Computed values

Calculations on Cs₂PbTa₂O₇ [Imm2] with r²SCAN shifted to the HSE06 gap yield an onset of direct absorption at 1 per μm of 4.84 eV, a calculated onset above band gap of 0.74 eV, an onset of direct absorption at 10 per μm of 5.60 eV, a direct absorption at 589 nm of 0.00 per μm and an efficiency of an ideal solar cell 0.5 μm thick by direct absorption of 0.0 %.